DFT results

hydrogen substituting for oxygen (H_O) in amorphous InGaZnO$_4$ generated with a cooling rate of 3 K/ps (site-averaged value) was studied in HSE06 + transition-state theory with r2SCAN prefactors (remark: a learned potential made the glass; not checked against measurements; in r2SCAN it would probably ionise first at some sites), where its log10 of the hop rate (s⁻¹) for the lowest-barrier H jump between metal atoms, charge state +1, 100 °C equals -9.7, its log10 of the hop rate (s⁻¹) for the lowest-barrier H jump between metal atoms, charge state +1, 250 °C equals -3.0 and its log10 of the hop rate (s⁻¹) for the lowest-barrier H jump between metal atoms, charge state +1, 400 °C equals 0.7.